DFT results

formula; space group; functional; remark; compression modulus [GPa]
As4Ga3In2Sb; Cm; PET-MAD-S 1.6 (machine-learned potential); -; 56
As4Au4Ge3Sn; P1; PBEsol; -; 69
CaF8Hg3; Pm-3m; PBEsol; -; 98
B3InN4; P-43m; PBEsol; -; 277
Br4LiNi; I-4; PBEsol; not the ground state; 7
NaY2AgSe4; P2/m; PET-OMAD-S+D3(BJ) (machine-learned potential); -; 57
Zr4BN3; Pm-3m; PET-OMAD-S (machine-learned potential); -; 216
Ga2HgSe2; R-3m; PBEsol; doubtful: it relaxed to a cell whose proportions differ from the given one's by over 8%; 21
Pb3SeSn2Te4; R3m; PBEsol; -; 47
AsTaY; I4/mmm; PET-OMAD-S (machine-learned potential); -; 114
Sr2Mg2Au2SiGe3; C2; PET-OMat-S (machine-learned potential); -; 60
Co4Ir; I4/m; PBEsol; -; 210